formula, space group, case, method, electron affinity χ [eV], experiment
ordered In0.5Ga0.5Se, P-3m1, "sheet, 4L", HSE06@PBE, 4.5, -
ordered CsBr0.5I0.5(110) surface, P4/mmm, 6.2 Å slab, DFT-PBEsol, 1.4, -
beta-GaS, P63/mmc, "sheet, 2 layers", DFT (LDA), 4.2, -
GaAlP2, Pmc21, "(010) surface, 20.0 Å film", revPBE+D3(BJ), 3.7, -
rock salt cesium chloride(001) surface, Fm-3m, 13.8 Å slab, HSE06@PBE, 0.8, -
Zn2SSe, R3m, "(11-20) surface, 7.9 Å film", DFT-PBE, 3.8, -
GaAlWO6(100) surface, P-421m, 9.2 Å slab, DFT-PBE, 6.1, -
GeSiN2O, P21, "(001) surface, 19.2 Å film", WC, 3.6, -
antimony arsenide(11-20) surface, R3m, 6.1 Å slab, DFT-r2SCAN, 4.5, -
RuTe2, Pa-3, "(001) surface, 6.4 Å film", DFT-r2SCAN, 4.4, -
indium phosphide(110) surface, -, 8.4 Å slab, HSE06@PBE, 3.8, "electron affinity 4.38 eV (single crystal, (110) face, photoelectric threshold minus gap)"
w-BN, P63mc, "(10-10) surface, 11.0 Å film", DFT-PBEsol, 2.6, "BN (cubic, F-43m): electron affinity -0.3 eV"